Calculated properties

We ran rev-vdW-DF2 on the elementary step RhCl(CO)* → RhCl* + CO* on Rh(211) at an O precoverage of 15.0 nm⁻² (surface cell area 1.07 nm²) (remark: the search may have missed a lower arrangement of the layer) and found that its Rh-C separation at the saddle point for the dissociating bond is 3.44 Å, its abs(ν_imag) at the TS, rigid slab is 97 cm⁻¹, its net charge on the adsorbate at the saddle point (Bader partitioning) is 0.87 e and its zero-point energy contribution to the forward activation barrier is -0.07 eV.